r2SCAN meta-GGA gives orthorhombic LaSc2Ge3 (Cmcm, no. 63) an E_f of -0.83 eV per atom.
PBEsol+DMFT at 600 K with a fixed double counting predicts that cubic KMnGa3 (Pm-3m, no. 221) has a percentage of magnetic-ion-derived states at the poorer edge of the DMFT gap Eg, reported as 0 if Eg is zero or set by a wide band of 0.00 %.